Computed values

* half-Heusler NaZnAs: r2SCAN+rVV10 average volume per atom 20 Å^3/atom